crystal, symmetry, system, functional, remark, result, expt.
hcp Ni, P63/mmc, -, DFT-PBE, -, magnetic moment per atom 0.6 μB per atom, "Ni (fcc, Fm-3m): saturation moment per atom = 0.604 μB"
orthorhombic SnGeSSe, Pmc21, -, DFT-PBEsol, -, CBM effective mass 0.18 mₑ, -
orthorhombic WVS3Te, Pmn21, "2D sheet, N = 2 layers", optB88-vdW, -, electronic DOS in a window of about ±0.2 eV centered on the Fermi energy 0.549 states/eV per atom, -
hexagonal MgScPtSi, P63mc, -, MACE-MPA-0 (machine-learned potential), -, average volume per atom 17 A^3/atom, -
trigonal ordered Sn0.125Ge0.75Si0.125, P3m1, "neutral missing Si atom, 32-atom host supercell", DFT-PBE, -, electronic DOS in a window of about ±0.4 eV centered on the Fermi energy 0.207 states/eV per atom, -
Ta2O5, Cmmm, "(010) surface, 13.0 Å film", DFT (LDA), doubtful: it includes the strain energy of another functional's geometry, surface energy 0.9 J m⁻², -
tetragonal Ti2Mo2CN, I-4m2, "neutral missing Mo atom, 30-atom host supercell", DFT-PBE, -, electronic DOS in a window of about ±0.4 eV centered on the Fermi energy 0.634 states/eV per atom, -
rhombohedral ordered InSe0.5S0.5, R3m, -, PBEsol+D3, -, calculated largest energy gap near the Fermi level 0.415 eV; calculated energy gap between occupied and unoccupied states 0.415 eV, -